Calculated properties

formula  symmetry  method  remark  result
Ce2N2Se  P-3m1  r²SCAN  -  electron DOS effective mass 4.0 mₑ; 300 K effective density of conduction-band states NC 2e+20 cm^-3; energy difference between the first and second conduction bands 0.19 eV; effective hole mass 1.5 mₑ; mh* (DOS) 4.4 mₑ; effective density of states at the valence band edge at room temperature 2.3e+20 cm^-3
Ru4SrSb12  Im-3  r²SCAN  metallic, and in good metals electrons carry most of the heat  K/G 1.92; speed of longitudinal sound waves 4.64 km/s; vt 2.57 km/s; mean sound speed 2.86 km/s; θ_Debye 295 K; κph,min 0.65 W m⁻¹ K⁻¹
RuTiBaO6  P312  r²SCAN  -  in-plane (ab) hole effective mass 2.3 mₑ
GeNb2Se4  P2_1/c  HSE  -  calculated Eg^dir 0.34 eV; calculated band gap in the presence of spin-orbit coupling 0.22 eV; calculated lowest direct energy gap with spin–orbit effects 0.33 eV